Simulation summary

Crystal  Space group  Case  Theory  Remark  Result
ZnGaInO4  P2/m  N–Sn complex (N_O–Sn_Ga), no cation disorder, O site with first shell of 2 Ga + 2 Zn at mean distance 2.03 Å, net spin moment 1 μB in charge state +3 and 0 μB in charge state +2  r²SCAN  one charge is never the lowest (negative U); the pair isn't bound at some charges; one charge would lose its carrier to a band; such energies were too low in their lab check  Eem^vert (e⁻ capture, initial q = +3) 0.96 eV; Franck-Condon photoionization energy for hole release from charge +3 0.83 eV
diamond (C)  -  S–S complex (S_C–S_C), charge 0, atom: C with 4 C at 1.54 to 1.59 Å, 2.5 Å from the defect  PBEsol ΔSCF on r2SCAN geometries  such values missed their lab check; one k-point can split like atoms by about 0.3 eV  C 1s core-level shift relative to the perfect crystal 0.11 eV